Calculations on a complex of a H interstitial and Si-site Zr (H_i–Zr_Si) in alpha-quartz silica (charge +1, C1 symmetry, local vibrational mode: the only one, mainly a stretch of O-H) with r2SCAN meta-GGA (remark: rough, as the stretch pulls hard on its neighbours) yield a vibrational frequency in the harmonic approximation of 3295 cm⁻¹, a harmonic wavenumber with deuterium substituted for the hydrogen atom of the defect of 2402 cm⁻¹ and a ¹⁸O-labelled mode wavenumber in the harmonic approximation (label replacing one ¹⁶O at 0.99 Å from the H of the defect) of 3284 cm⁻¹.
With r2SCAN meta-GGA, we obtain for Mo(411) (bcc, clean flat surface) (primitive 2D unit cell of the surface) (remark: not checked against measurements) an interband reflection fraction for electrons of 0.41.
With r2SCAN+rVV10, we obtain for a surface Ru atom (bonded to 9 Ru, and to Ge of the adsorbate; level with the adsorbate-free surface's top heavy atom; one of 3 alike) beside reacted GeCl4 (split into ClGe (on Ru) and 3 × Cl (on Ru)) on bare Ru(0001) (coverage 0.99 per nm²) (remark: other products may be lower) a lower end of the Ru–Ru bond-length range of 2.57 Å, a longest Ru–Ru bond length of 2.79 Å and a Ru–Ge bond length to the adsorbate of 2.43 Å.
With dielectric-dependent r2SCAN hybrid on r2SCAN geometries, we obtain for Al replacing Ga at a mixed edge–screw threading dislocation with an a+c Burgers vector in gallium nitride (GaN) (P63mc, hexagonal) (Burgers vector b = 1/3⟨11-23⟩, ξ ∥ [0001], glide plane (1-100), most stable core structure found, defect spacing of 10.4 Å along the dislocation line) (remark: the same calculation in r2SCAN missed its lab check in Si; may not be converged with the cell's size) a defect–dislocation binding energy for q = 0, positive for attraction of 0.14 eV.
Calculations on the gas-phase dissociative ionization e⁻ + ZnF(OH) → Zn(OH)⁺ + F + 2 e⁻ with B2GP-PLYP-D3(BJ)//ωB97X-D3(BJ) (remark: not checked against measurements) yield a thermodynamic threshold (T = 0 K) of 13.88 eV.
Calculations on the acid dissociation [Cu(C2H3O2)(H2O)] ⇌ [Cu(C2H3O2)(OH)]⁻ + H⁺ in water (ligand, in any protonation state: acetate) with ωB97M-V/SMD//B3LYP-D4 with no outer waters and a literature proton hydration energy (remark: this method missed its lab check; the method's mean absolute error on like measurements is 4.1 log units) yield a pKa (25 °C) of 7.8 and a standard molar Gibbs energy of reaction at 25 °C of 44.4 kJ/mol.
Calculations on the reaction Si(CH3)(OH)* → SiCH3* + OH* on W(110) with harmonic transition-state theory on RPBE//rev-vdW-DF2 yield a log10(kf/s⁻¹) at 200 °C of 11.5, a log10(kf/s⁻¹) at 300 °C of 11.8, a log10(kf/s⁻¹) at 400 °C of 11.9 and a log10 of the reverse reaction rate per site in s⁻¹ at unit coverages and 300 °C of 5.7.
Calculations on an ordered monolayer of the phosphonic acid C8H19O3P (R-PO(OH)2 → RPO3H* + H*, R = octyl, H* on a surface anion) on bare wurtzite ZnO(10-10) (2.39 molecules per nm², 2 per cell) with BEEF-vdW on rev-vdW-DF2 geometries (remark: this kind of calculation missed its lab check; such changes were mostly too negative; protons moved, so the layer isn't quite the equation's product) yield a work function change upon coating (vacuum level shift, no band bending) of 0.00 eV.
Calculations on the band of the antisymmetric Ge-Si stretch of SiH2 bonded to two Ge (one mode per cell) at the reacting site after the step SiH2(g) → SiH2* (at the two atoms of one dimer (bare Ge and bare Ge)) on clean Si(001)-2×1 (2.4 nm² cell) with r2SCAN+rVV10 (remark: the product may have lower forms; less sure, as it couples to atoms that were held) yield a vibrational frequency in the harmonic approximation of 318 cm⁻¹ and a ν̃_harm with H replaced by ²H of 309 cm⁻¹.
Calculations on N2 adsorbed on RhSi(011) (MnP type, b < a < c setting) with Si termination with detailed balance with unit sticking on r2SCAN+rVV10//rev-vdW-DF2 (remark: the same calculation in rev-vdW-DF2 missed its lab check on binding energies) yield a log10 k_des (s⁻¹) at 200 °C of 12.0, a log10 k_des (s⁻¹) at 300 °C of 12.1 and a log10 k_des (s⁻¹) at 400 °C of 12.1.
With ωB97M-V//ωB97X-D3(BJ), we obtain for gaseous ReI5 (name: rhenium pentaiodide) (remark: not checked against measurements; far from the other functionals; probably a little low, as the bonds to iodine come out too short) a vertical electron affinity (VEA) of 3.46 eV.
With scalar-relativistic r2SCAN, we obtain for a neutral K atom interacting with a neutral Zr atom in vacuum (spin treatment: unrestricted, state: lowest found) an expectation value of the total spin-squared operator S² at r = 0.6 Å of 3.75, an expectation value of the total spin-squared operator S² at r = 0.7 Å of 0.75, an expectation value of the total spin-squared operator S² at r = 0.8 Å of 3.76, an expectation value of the total spin-squared operator S² at r = 0.9 Å of 3.76, an expectation value of the total spin-squared operator S² at r = 1 Å of 3.76 and an expectation value of the total spin-squared operator S² at r = 1.1 Å of 8.75.
Calculations on the Al_n cluster (n = 6) on a 4H-SiC(0001) slab with all top Si atoms singly H-terminated (lowest-energy 3D or upright configuration) with r2SCAN+rVV10 yield a smallest Al-Al separation within the cluster of 2.55 Å, a minimum distance to surface H atoms of 2.76 Å, a sum of the Bader charges of the cluster atoms of 0.10 e, a cluster-projected net spin moment, Hirshfeld scheme of 0.0 Bohr magnetons and an adhesion energy relative to the free cluster frozen in its supported geometry (positive = bound) of 0.53 eV.
Calculations on a rutile cell of 8 TiO2 formula units with 2 Ti replaced with In and 1 O atom removed (lowest-energy configuration found, zero stress, space group Imm2, ideal rutile axes a ≤ b) with DFT (PBEsol) (remark: the same calculation in r2SCAN+rVV10 missed its lab check; undoped rutile TiO2 comes out much too soft) yield an a-axis soft-mode frequency of 103 cm⁻¹, a soft-mode frequency along the b axis of 103 cm⁻¹, a wavenumber of the soft transverse optical phonon polarised along c of 141 cm⁻¹, a soft-mode fraction of the ionic dielectric constant along a of 0.11, a relative contribution of the soft mode to the lattice dielectric constant along b of 0.11 and a ratio of the soft-mode dielectric strength to the ionic permittivity along c of 0.13.
With scalar-relativistic Hartree-Fock, we obtain for a neutral Na atom interacting with a neutral Hg atom in vacuum (lowest-energy state found, classical scattering from the repulsive branch, as a function of c.m. collision energy) (remark: not checked against measurements) a diffusion cross-section Q⁽¹⁾ at E = 100 eV of 3.94 Å², a diffusion cross-section Q⁽¹⁾ at E = 300 eV of 2.34 Å², a diffusion cross-section Q⁽¹⁾ at E = 1000 eV of 1.19 Å² and a diffusion cross-section Q⁽¹⁾ at E = 3000 eV of 0.593 Å².
Calculations on gaseous CoBr(CO)2 (name: bromodicarbonylcobalt) with binary-encounter-Bethe (BEB) theory on Hartree-Fock orbitals with an ωB97M-V threshold (remark: not checked against measurements; Hartree-Fock's electronic state may differ from DFT's) yield a σ_ion (total, electron impact, 70 eV) of 11.4 Å², a σ_ion (total, electron impact, 100 eV) of 11.4 Å², a σ_ion (total, electron impact, 200 eV) of 9.64 Å², a σ_ion (total, electron impact, 500 eV) of 6.08 Å² and a σ_ion (total, electron impact, 1000 eV) of 3.82 Å².
With r2SCAN meta-GGA, we obtain for chlorine substituting for oxygen in amorphous indium gallium oxide with In:Ga = 1:1 (O site, original bond lengths 1.83 Å (Ga), 2.11 Å (In), 2.16 Å (In), Fermi energy at the CBM, relative to ½Cl2 and ½O2) (remark: a learned potential made the glass; not checked against measurements; one site in one model; in a larger cell the conduction band may take its electrons) a charged-state formation energy (q = -1) of 3.87 eV.
Calculations on CH2CHCHCCCH2/IrAl(110) with mixed Al/Ir termination with detailed balance with unit sticking on rev-vdW-DF2 (remark: this method missed its lab check on binding energies) yield a log10 k_des (s⁻¹) at 200 °C of -15.5, a log10 k_des (s⁻¹) at 300 °C of -9.2 and a log10 k_des (s⁻¹) at 400 °C of -4.8.
With r2SCAN on HSE06 geometries, we obtain for a complex of a H interstitial and a N-on-O antisite defect (H_i–N_O) in sinoite (disilicon dinitride oxide) (charge -1, spin 1/2, about Cs symmetry, nucleus: N with 1 H at 1.03 Å and 2 Si at 1.70 Å, part of the defect, 1.7 Å from the atom with the most spin) (remark: this charge is never the stable one; in a test radical the isotropic part was over 25% off the all-electron value) a ¹⁴N isotropic hyperfine coupling constant of 114 MHz and a dipolar hyperfine coupling T of ¹⁴N (A∥ = A_iso + 2T) of -0.59 MHz.
With r2SCAN-D4/SMD//B3LYP-D4 with 12 explicit outer waters, we obtain for the reaction [Cu(NH3)2(H2O)4]²⁺ + NH3 ⇌ [Cu(NH3)3(H2O)2]²⁺ + 2 H2O in aqueous solution (remark: the same calculation in ωB97M-V/SMD missed its lab check; the method's mean absolute error on like measurements is 1.9 log units) a log K for binding at 25 °C of 5.3.
With PBE0-D3(BJ), we obtain for the gas-phase reaction BCl2(Me-amd) → BCl2 + Me-amd (Me-amd: N,N'-dimethylacetamidinato) (remark: not checked against measurements) a bond dissociation enthalpy at 298 K of 508.6 kJ/mol and a ΔS_rxn at 298 K and 1 bar of 186 J/(mol K).
Calculations on interstitial Ti in amorphous WN (initial guess: largest voids, structure relaxed, mean across sites) with PBEsol on r2SCAN geometries (remark: the same calculation in r2SCAN missed its lab check; a learned potential made the glass; single hops understate the barrier to diffusion) yield an Em of the easiest single hop of 1.54 eV and a dissolution energy at the saddle point of the lowest-barrier hop, relative to bulk Ti of -1.08 eV.
Calculations on the clean m-HfO2(-111) surface with an adsorbed Zn_3 cluster (most stable configuration found, no reaction with the surface) with DFT (PBEsol) (remark: the same calculation in r2SCAN+rVV10 missed its lab check) yield an Eb = [n E_adatom/slab − E_cluster/slab − (n − 1) E_slab]/n of 0.26 eV, an energy to remove one atom from the cluster as an isolated adatom of 0.59 eV, an energy per atom relative to the bulk metal of 0.95 eV and an average binding energy per atom of the supported cluster, free-atom reference (positive = bound) of 0.64 eV.
With r2SCAN-D4//ωB97X-D3(BJ), we obtain for the gas-phase formation of VH(O)Cl2 and BH2Cl from VOCl3 and BH3 via ligand exchange (remark: not checked against measurements) a H(TS) − ΣH(isolated starting reactants) at 298 K for step 1 of 2 on the singlet path of -21.8 kJ/mol.